Computed values

Ti2SnSr3O9 (space group #65) ((001) in-plane biaxial strain of +2.4%) was studied in rigid-ion Morse (force field), where its strain energy per atom equals 11.96 meV per atom and its ⟨σ∥⟩ (tension positive) equals 6.098 GPa.
rutile-type iridium oxide (uniaxially strained by -3% along [110]) was studied in PET-OMat-S (machine-learned potential), where its strain energy per atom equals 13.17 meV per atom and its stress along the uniaxial loading direction (positive for tension) equals -13.33 GPa.
WTiO5 (space group #31) (+1.2% [100]/[001] shear strain) was studied in GGA-PBEsol, where its strain energy per atom equals 0.108 meV per atom and its τ equals 0.222 GPa.
Within BLYP, a 2D form of PtSnS4 (uniaxial Δa/a0 = +3% at fixed transverse dimensions, with a the shortest lattice vector) is found to have a strain energy per atom of 7.962 meV per atom and a 2D uniaxial stress σ (positive in tension) of 2.193 N/m.
Within GGA-PBEsol, Mg2GeSiO6 (space group Cc) (+3% shear strain between [100] and [010]) is found to have a strain energy per atom of 1.795 meV per atom and a τ of 1.667 GPa.
CoPdO2 delafossite (uniaxially strained by +2.4% along [11-20]) was studied in GGA-PBEsol, where its strain energy per atom equals 4.195 meV per atom and its stress along the uniaxial loading direction (positive for tension) equals 5.438 GPa.
LiMgN (space group Pnma) (-3% biaxial strain in the (100) plane) was studied in PET-MAD-S 1.6 (machine-learned potential), where its strain energy per atom equals 14.35 meV per atom and its ⟨σ∥⟩ (tension positive) equals -7.923 GPa.
Within SevenNet-0 (machine-learned potential), rutile tin dioxide (space group #136) (uniaxially strained by -1.5% along [001]) is found to have a strain energy per atom of 2.204 meV per atom and a stress along the uniaxial loading direction (positive for tension) of -3.748 GPa.
Within PET-OMAD-S (machine-learned potential), SnSi3C4 (space group P3m1) (-3% biaxial strain in the (0001) plane) is found to have a strain energy per atom of 32.89 meV per atom and a ⟨σ∥⟩ (tension positive) of -15.74 GPa.
CuTlSe2 (space group I-42d) (-1.5% biaxial strain in the (110) plane) was studied in LDA, where its strain energy per atom equals 3.565 meV per atom and its ⟨σ∥⟩ (tension positive) equals -1.509 GPa.
GaInSSe (space group #160) (uniaxially strained by +3% along [11-20], zero transverse strain) was studied in MACE-MPA-0+D3(BJ) (machine-learned potential), where its strain energy per atom equals 5.886 meV per atom and its stress along the uniaxial loading direction (positive for tension) equals 2.327 GPa.
thortveitite-type yttrium pyrosilicate (uniaxially strained by +1.5% along [010], zero transverse strain) was studied in MACE-MPA-0 (machine-learned potential), where its strain energy per atom equals 1.718 meV per atom and its stress along the uniaxial loading direction (positive for tension) equals 2.751 GPa.
Within SevenNet-l3i5 (machine-learned potential), Pt2CoRh (space group #12) (uniaxially strained by +1% along [001]) is found to have a strain energy per atom of 0.841 meV per atom and a stress along the uniaxial loading direction (positive for tension) of 1.869 GPa.
Within MACE-MPA-0 (machine-learned potential), Pt3In5Al (space group P3m1) (-1% uniaxial strain along [0001]) is found to have a strain energy per atom of 0.555 meV per atom and a stress along the uniaxial loading direction (positive for tension) of -0.819 GPa.
SnGeSi2O8 (space group #10) ((001) in-plane biaxial strain of -2.4%) was studied in rigid-ion Morse (force field), where its strain energy per atom equals 16.64 meV per atom and its ⟨σ∥⟩ (tension positive) equals -12.02 GPa.
tetragonal diplatinum silicide ((110) in-plane biaxial strain of +2.4%) was studied in PET-MAD-S 1.6 (machine-learned potential) (remark: doubtful), where its strain energy per atom equals 13.28 meV per atom and its ⟨σ∥⟩ (tension positive) equals 6.041 GPa.